First-principles data

According to LDA, a two-dimensional crystal of Ge8S3Se3Te2 (space group Cm, #8) (1 layer) (remark: doubtful) has an electron affinity of 3.87 eV.
According to GGA-PBEsol, La7LuSi8O28 (space group P1, #1) has a volume of 13.4 Å³ per atom.
At the LDA level, Ge substituting for In (site 3 of 3) in In7Te10 (space group R32) (1 in 14) (remark: doubtful) shows a net spin moment of the cell of 0.403 μB and a largest spin moment on one atom of 0.083 μB.
At the r²SCAN level, Ag(Zr) in B1 ZrC (1 in 16) shows a substitution energy of 7.24 eV.